Calculated properties

formula & symmetry & functional & remark & mixing energy relative to CsSb2S4 and RbSb2S4 in the P-1 structure [meV/atom] \\
\hline
CsRbSb4S8 & P1 & DFT (LDA) & doubtful: it includes the strain energy of another functional's geometry & 1.608 \\